a single Hf adatom on bare AlN(10-10) by r2SCAN+rVV10 → closest N separation at the diffusion saddle point (lowest-barrier hop) 1.92 Å, adatom z coordinate at the saddle point of the easiest hop, with the clean surface's topmost atom at z = 0 1.79 Å, Bader charge in the transition state (TS) of the easiest hop 0.65 e, size of the adatom's Hirshfeld spin moment at the activated state of the easiest hop 0.69 μ_B